First-principles data

* GaN, F–In defect pair (F_i–In_Ga), charge 0, spin 1/2, about C1 symmetry, nucleus: Ga with 4 N at 1.93 to 1.95 Å, 4.54 Å from the atom with the most spin: r²SCAN on HSE06 geometries (remark: this charge is never the stable one; the isotropic part lacks core polarization; in a test radical the isotropic part was over 25% off the all-electron value) Fermi contact term for ⁶⁹Ga 18.6 MHz, b(⁶⁹Ga) (axial hf term, A∥ = a + 2b) 3.57 MHz